Simulation summary

formula; symmetry; functional; mean electron mass [electron masses]
Sc2InYN4; R-3m; mBJ; 0.52
K2CdSiS4; C2, No. 5; HSE06; 0.35
MgAl2GeN4; Pm; LDA; 0.28
LaTaN2O; Pmc2_1, No. 26; HSE06; 0.49